Calculated properties

Within RPBE//rev-vdW-DF2, the formation of cyclo[C(CHCH3)CHCHCHCH]* and H* from adsorbed C5H4Et on Ru(0001) is found to have a barrier height from the adsorbed reactant to the transition state of 0.24 eV. SiBrI3* → SiBrI2* + I* on the Si-terminated (10-11) surface of hexagonal MoSi2 was studied in optB88-vdW//rev-vdW-DF2 (remark: the same calculation in rev-vdW-DF2 missed its lab check), where its barrier height from the adsorbed reactant to the transition state equals 0.49 eV and its transition-state energy referenced to the vapor-phase reactant equals -0.37 eV. Within rev-vdW-DF2, the reaction H2O* → OH* + H* on Mo/N-terminated β-Mo2N(001) (remark: this method missed its lab check) is found to have a barrier height from the adsorbed reactant to the transition state of 0.55 eV and a transition-state energy referenced to the vapor-phase reactant of -0.28 eV. the reaction Al(N(CH3)2)3* → Al(N(CH3)2)2* + N(CH3)2* on Al-terminated θ-CuAl2(001) was studied in optB88-vdW//rev-vdW-DF2 (remark: the same calculation in rev-vdW-DF2 missed its lab check), where its barrier height from the adsorbed reactant to the transition state equals 0.84 eV and its transition-state energy referenced to the vapor-phase reactant equals -1.95 eV. the reaction cyclo[CCHCHCHCH]* → CHCHCHCHC* on Ir(211) was studied in optB88-vdW//rev-vdW-DF2 (remark: the same calculation in rev-vdW-DF2 missed its lab check), where its barrier height from the adsorbed reactant to the transition state equals 1.13 eV. Ti(CH3)Cl3_ad → Ti(CH2)Cl3_ad + H_ad on Al-terminated γ-TiAl (110) was studied in RPBE//rev-vdW-DF2, where its barrier height from the adsorbed reactant to the transition state equals 1.46 eV and its transition-state energy referenced to the vapor-phase reactant equals 0.33 eV. the elementary step HCOOH* + * → HCO* + OH* on Mo(321) was studied in r2SCAN+rVV10//rev-vdW-DF2 (remark: the same calculation in rev-vdW-DF2 missed its lab check), where its barrier height from the adsorbed reactant to the transition state equals 0.25 eV and its transition-state energy referenced to the vapor-phase reactant equals -1.80 eV. Within r2SCAN+rVV10//rev-vdW-DF2, CH2N* dissociation to HCN* and H* on NiSi(010) with mixed Ni/Si termination (indexed with b < a < c) (remark: the same calculation in rev-vdW-DF2 missed its lab check) is found to have a barrier height from the adsorbed reactant to the transition state of 1.07 eV. Within rev-vdW-DF2, the reaction hfac* → CHC(CF3)O* + CF3CO* on Rh(211) (hfac: hexafluoroacetylacetonate) (remark: this method missed its lab check) is found to have a barrier height from the adsorbed reactant to the transition state of 0.82 eV. the reaction SiClN(CH3)2* → SiN(CH3)2* + Cl* on Si-terminated TiSi(210) (axes b < c < a) was studied in rev-vdW-DF2 (remark: this method missed its lab check), where its barrier height from the adsorbed reactant to the transition state equals 0.09 eV. the reaction Cu(iPr-amd)* → Cu(CH3CH(CH3)NC(CH3)NC(CH3)CH3)* + H* on Cu(111) (iPr-amd: N,N'-diisopropylacetamidinate) was studied in r2SCAN+rVV10//rev-vdW-DF2 (remark: the same calculation in rev-vdW-DF2 missed its lab check), where its barrier height from the adsorbed reactant to the transition state equals 0.82 eV and its transition-state energy referenced to the vapor-phase reactant equals -2.75 eV. the reaction Zr(cyclo[CCHCHCHCH])(N(CH3)2)3* → Zr(N(CH3)2)3* + cyclo[CCHCHCHCH]* on Si-terminated ZrSi2(021) (axes c < a < b) was studied in rev-vdW-DF2 (remark: this method missed its lab check), where its barrier height from the adsorbed reactant to the transition state equals 1.22 eV. SiHF3* ⟶ SiF3* + H* at the Si-terminated (011) facet of RhSi (MnP structure type, lattice constants b < a < c) was studied in optB88-vdW//rev-vdW-DF2 (remark: the same calculation in rev-vdW-DF2 missed its lab check; the saddle is mainly another motion than the bond's breaking), where its barrier height from the adsorbed reactant to the transition state equals 0.05 eV and its transition-state energy referenced to the vapor-phase reactant equals -0.26 eV. the reaction Co(CH3C(O)CHC(CH2)O)(acac)* → Co(acac)* + CH3C(O)CHC(CH2)O* on Co/Si-terminated CoSi(100) (acac: acetylacetonate) was studied in optB88-vdW//rev-vdW-DF2 (remark: the same calculation in rev-vdW-DF2 missed its lab check; DFT didn't follow the whole path), where its barrier height from the adsorbed reactant to the transition state equals 1.04 eV. the reaction Al(Cp)* → Al* + (Cp)* on Al/Ir-terminated IrAl(110) was studied in optB88-vdW//rev-vdW-DF2 (remark: the same calculation in rev-vdW-DF2 missed its lab check), where its barrier height from the adsorbed reactant to the transition state equals 1.21 eV and its transition-state energy referenced to the vapor-phase reactant equals -2.07 eV. Within rev-vdW-DF2, SiH3Cl* → SiH3* + Cl* on W(110) (remark: this method missed its lab check; it probably has a faster way to split; only an estimate, as no saddle converged) is found to have a barrier height from the adsorbed reactant to the transition state of 0.24 eV and a transition-state energy referenced to the vapor-phase reactant of -2.50 eV.